DFT results

PBEsol predicts that orthorhombic NbVO4 (Pbcn) has an electronic density of states near the Fermi level (within about 0.4 eV) of 0.377 states/eV per atom, an electron spin polarization in an energy window around EF of 60.93 %, a G_Hill of 104.7 GPa, a Young's modulus (Voigt–Reuss–Hill average) of 274.6 GPa, a maximum local spin moment of 1.349 Bohr magnetons and an isotropic Poisson ratio (VRH) of 0.311. r²SCAN predicts that a neutral vacant zinc site (VZn) (site 2 of 3) in orthorhombic Zn3Cu3Pt2 (Pmmm) (periodic cell with 32 atoms) has an electronic density of states near the Fermi level (within about 0.4 eV) of 0.263 states/eV per atom.